First-principles data

Zr4MoIn3 in P4/mmm, neutral In vacancy (13-fold site), 32-atom cell, from the pure elements by hybrid DFT (HSE06) (remark: doubtful: it includes the strain energy of another functional's geometry) -> E_f 1.8 eV
MoNiCu₂ intermetallic in P4mm, #99 by DFT-PBEsol -> elastic stiffness c13 167.0 GPa, elastic stiffness c33 264.2 GPa, elastic stiffness c44 130.9 GPa, ν (Hill average) 0.316, longitudinal sound velocity vl (polycrystalline) 5.784 km s⁻¹, polycrystalline shear wave velocity 2.998 km s⁻¹
ThPdPb intermetallic in F4̄3m, #216, neutral thorium vacancy, periodic cell with 24 atoms by hybrid DFT (HSE06) -> calculated largest eigenvalue gap in the neighborhood of the Fermi level 0.427 eV, calculated energy gap between occupied and unoccupied states 0.000 eV
ordered Cd₀.₈Hg₀.₂S₀.₆Se₀.₄ in Imm2, #44 by DFT (r2SCAN) -> mean atomic volume 27 Å3/atom
A15 Mo3Si in Pm-3n, W substituting for Si, 1 in 8 by DFT-PBEsol -> electronic DOS in a window of about ±0.4 eV centered on the Fermi energy 0.585 states/eV per atom
Li₂H₆SO₃ in Amm2, #38 by PBEsol+D3 -> calculated electronic band gap 3.1 eV
silver copper titanium sulfide (Ag₂Cu₂TiS₄) in I4̄2m, #121, antimony replacing sulfur, 1/16 substitution by DFT-PBEsol -> calculated largest eigenvalue gap in the neighborhood of the Fermi level 1.004 eV, calculated energy gap between occupied and unoccupied states 0.000 eV
CrCuAl in P4/nmm by DFT-PBEsol -> electronic DOS in a window of about ±0.2 eV centered on the Fermi energy 0.422 states/eV per atom, G_Hill 94.53 GPa, Hill-averaged Young's modulus 240.0 GPa, elastic stiffness c11 272.9 GPa, elastic stiffness c12 128.7 GPa, elastic stiffness c13 129.6 GPa